{"formula": "gas-phase dissociation InBr3(PMe3) → InBr3 + PMe3", "xc": "r²SCAN-D4//ωB97X-D3(BJ)", "remark": "not checked against measurements", "bond dissociation energy at 0 K [eV]": 1.48}
{"formula": "Pt_Al in CoAl(110) (Al/Co-terminated, site depth 2.1 Å)", "xc": "BEEF-vdW on rescaled rev-vdW-DF2 geometries", "remark": "the same calculation in rev-vdW-DF2 missed its lab check on pure metals; reference state: run without spin, though it may be magnetic", "segregation energy (from the like site 4.1 Å deep, negative if this site is favored) [eV]": -0.17}
{"formula": "bare, unpassivated (001) surface of the C54 polymorph of TiSi₂", "case": "surface Si atom (bonded to 3 Si and 4 Ti, and to C of the adsorbate; 0.1 Å above the adsorbate-free surface's top heavy atom; one of 2 alike) beside intact adsorbed thiophene, coverage 0.64 per nm²", "xc": "PBEsol ΔSCF on r²SCAN+rVV10 geometries", "remark": "its lab check passed, but had no case like this; the thin slab distorts; the surface is metastable, as it has a lower form", "core-level Si 2p3/2 binding energy (from the Fermi level, calibrated to one measured line) [eV]": 99.44, "core-level Si 2p3/2 binding-energy shift (relative to the substrate's own line) [eV]": 0.29}
{"formula": "Al₃Ti", "sg": "I4/mmm", "case": "interstitial N, under 1 bar of N2, if no compound forms", "xc": "RPBE on rescaled r²SCAN geometries", "remark": "not checked against measurements; beyond the dilute limit, so only a formal value", "log10 of the solubility in N atoms per host atom (100 °C)": 0.3, "log10 of the solubility in N atoms per host atom (400 °C)": -1.9}
{"formula": "glassy Ga₂O₃", "case": "O atom (bonded to 3 Ga; 3.43 Å from the defect) at an O vacancy (charge +2; the missing O was bonded to 3 Ga; nearest metals Ga at 2.6 Å, Ga at 2.8 Å, Ga at 2.8 Å, Ga at 3.0 Å and Ga at 3.2 Å)", "xc": "HSE06 on r²SCAN geometries", "remark": "such values missed their lab check; a learned potential made the glass", "quadrupole coupling C_Q of ¹⁷O [MHz]": 5.90}
{"formula": "SiCl2 adsorbed on Si-terminated ZrSi2(021) (axes c < a < b)", "xc": "r²SCAN+rVV10//rev-vdW-DF2", "remark": "the same calculation in rev-vdW-DF2 missed its lab check on binding energies", "harmonic free energy of adsorption at 10 Pa (200 °C) [eV]": -1.43, "harmonic free energy of adsorption at 10 Pa (300 °C) [eV]": -1.17, "harmonic free energy of adsorption at 10 Pa (400 °C) [eV]": -0.92}
{"formula": "a bilayer of WSSe (S-W-Se from the bottom) on WSSe (Se-W-S from the bottom) in AbA CbC stacking", "case": "sites lettered from the bottom, anions in capitals", "xc": "HSE06 on r²SCAN+rVV10 geometries", "remark": "not checked against measurements", "valence band maximum relative to the vacuum above (at Γ) [eV]": -4.962, "share of the valence band maximum on layer 1 from the bottom [%]": 50, "share of the valence band maximum on layer 2 from the bottom [%]": 50, "conduction band minimum relative to the vacuum above (at K) [eV]": -3.270, "share of the conduction band minimum on layer 1 from the bottom [%]": 50, "share of the conduction band minimum on layer 2 from the bottom [%]": 50}
{"formula": "pristine W(110)", "case": "reaction HfCl4 → HfCl3* + Cl* at a full inhibitor layer of trimethoxy(phenyl)silane (bound by SiPh(OMe)3 → SiC9H13O3* + ½ H2; 1.3 per nm²), less one molecule per cell,, 1.48 nm² cell, gas at 10 Pa", "xc": "transition-state theory on rev-vdW-DF2//r²SCAN+rVV10", "remark": "not checked against measurements; the product can fall back, so it assumes a further step that takes 1 s; with estimated vibrations", "log10 of the net rate per site in s⁻¹, ignoring competing reactions (150 °C)": 0.4, "log10 of the net rate per site in s⁻¹, ignoring competing reactions (250 °C)": 0.4, "log10 of the net rate per site in s⁻¹, ignoring competing reactions (350 °C)": 0.4}
{"formula": "InP", "sg": "P6₃mc", "case": "(0001) I2 intrinsic stacking fault, repeated every 48 Å", "xc": "HSE06 on r²SCAN geometries", "calculated band gap without the fault [eV]": 1.416}
{"formula": "Hf(NMe2)4 adsorbed on hydroxylated monoclinic HfO2(-111), with 2.3 terminal OH, 2.3 bridging OH and 2.3 H2O per nm²", "case": "coverage 0.76 per nm², intact", "xc": "r²SCAN+rVV10", "remark": "not checked against measurements; at best metastable, as a reacted form is lower in r2SCAN+rVV10; a bond of the surface opens", "adsorption energy (negative if bound) [eV]": -1.74}
{"formula": "α-cristobalite SiO₂(101) surface with 4.9 single silanol groups per nm²", "case": "O atom (in C2H8HfInO3; bonded to H, Hf and In) of the adsorbed product of the step Hf-O-H* + InMe3 → Hf-O-InMe2* + CH4 (earlier: HfCl4 binds at O-H and loses Cl as HCl, then H2O replaces the grafted group's Cl with OH, releasing HCl (three times)), coverage 0.61 per nm²", "xc": "r²SCAN ΔSCF on r²SCAN+rVV10 geometries", "remark": "not checked against measurements; the product may have lower forms", "core-level O 1s binding-energy shift (relative to O bonded to 2 H in gaseous H2O) [eV]": -1.79, "initial-state part of the O 1s shift (relative to O bonded to 2 H in gaseous H2O) [eV]": 0.77, "final-state (screening) part of the O 1s shift (relative to O bonded to 2 H in gaseous H2O) [eV]": -2.56}
{"formula": "fcc Ir(111) / 6 atomic planes of Ta-terminated anti-CdI2-type Ta2N(0001) / fcc Ir(111) junction", "case": "listed from the bottom up, matched at 9:7:9 surface cells, strained by up to 0.2%, each crystal's close-packed rows turned from the last one's by 19° then 19°, the two leads aligned", "xc": "DFT-r2SCAN", "remark": "an idealized interface", "net Bader charge per area of the lower Ir [e/nm²]": -7.4, "net Bader charge per area of the Ta2N [e/nm²]": 14.8, "net Bader charge per area of the upper Ir [e/nm²]": -7.4}